Computed values

tetragonal SrNb₇O₉ (strontium niobium oxide) (P4/mmm, #123), neutral vacancy on the Nb sublattice (site 2 of 3), vs. pure elements, 34 atoms/cell; DFT-r2SCAN; defect formation energy: 3.1 eV